Calculations on tellurium-site bromine (site 6 of 7) in Mo3VSeTe7 (No. 156) (site fraction 1/21) with CAM-B3LYP yield a net spin moment of the cell of 2 μB and a largest spin moment on one atom of 1.120 μB. Calculations on iron-site lead in LiLa2FeO6 (No. 148) (site fraction 1/4) with r2SCAN+rVV10 (remark: not the ground state) yield a net spin moment of the cell of 10 μB and a largest spin moment on one atom of 2.443 μB. Calculations on zinc-site gold in Mg2SnZnO4 (No. 25) (site fraction 1/4) with r2SCAN+D3(BJ) yield a net spin moment of the cell of 1 μB and a largest spin moment on one atom of 0.122 μB. Calculations on sulfur-site arsenic (site 2 of 3) in Sr2ZnS3 (No. 62) (site fraction 1/24) with r2SCAN+D3(BJ) yield a net spin moment of the cell of 1 μB and a largest spin moment on one atom of 0.384 μB. With vdW-DF-cx, we obtain for a neutral bromine vacancy defect in BaO6Br2 (No. 15) (36 atoms per supercell) a net spin moment of the cell of 1 μB and a largest spin moment on one atom of 0.389 μB. Calculations on P substituting for S in RbSO4F (P-1) (25% P) with LDA yield a net spin moment of the cell of 1 μB and a largest spin moment on one atom of 0.380 μB. Calculations on a neutral Na vacancy in NaBiF6 (R-3) (32-atom cell) with r2SCAN+D3(BJ)-ATM yield a net spin moment of the cell of 1 μB and a largest spin moment on one atom of 0.116 μB. With BEEF-vdW, we obtain for a neutral cobalt antisite on the silicon site (site 2 of 3) in Ca2CoPt3Si4 (No. 115) (30 atoms per supercell) (remark: doubtful) a net spin moment of the cell of 3.454 μB.